DFT results

FeRhPd₆ in P4/mmm, #123 by DFT-r2SCAN -> magnetisation 0.67 T, spin polarisation at Fermi level -70 %
Ba₅Ca₄ in I4/mmm, #139 by DFT-r2SCAN -> magnetisation 0.014 T, spin polarisation at Fermi level 1 %
Na₂LiPuBr₆ in R3, #146 by r2SCAN+U -> magnetisation 0.19 T
Mn₄GeS₈ in R3̄m, #166 by DFT-r2SCAN -> magnetisation 0.66 T, spin polarisation at Fermi level 97 %
Ce₄C₂Br₅ in Immm, #71 by r2SCAN+rVV10 -> magnetisation 0.18 T, spin polarisation at Fermi level 34 %
Fe10GaAl5 in I422 by DFT-r2SCAN -> magnetisation 1.37 T, spin polarisation at Fermi level -34 %
Mo2CrB2 in Immm by DFT-r2SCAN -> magnetisation 0.031 T, spin polarisation at Fermi level -1 %
LiBaNpF₈ in P1, #1 by r2SCAN+U -> magnetisation 0.14 T
V₆O₁₁ in Cmcm, #63 by r2SCAN+U -> magnetisation 0.50 T, spin polarisation at Fermi level 100 %
AgCu₂MnSe₄ in I4̄2m, #121 by DFT-r2SCAN -> magnetisation 0.13 T, spin polarisation at Fermi level 70 %
UH₂I₂Cl₂ in C2/m, #12 by r2SCAN+rVV10 -> magnetisation 0.11 T
Fe₆CoPt₁₂ in R3̄, #148 by DFT-r2SCAN -> magnetisation 1.13 T, spin polarisation at Fermi level -51 %
TlInPaBr₆ in P3̄1c, #163 by r2SCAN+rVV10 -> magnetisation 0.034 T
Ba₆Ca₇ in R3̄m, #166 by DFT-r2SCAN -> magnetisation 0.014 T, spin polarisation at Fermi level 6 %
Sc₄O in Pm3̄m, #221 by DFT-r2SCAN -> magnetisation 0.42 T, spin polarisation at Fermi level -7 %
CaCo₂P₂ in I4/mmm, #139 by DFT-r2SCAN -> magnetisation 0.23 T, spin polarisation at Fermi level 21 %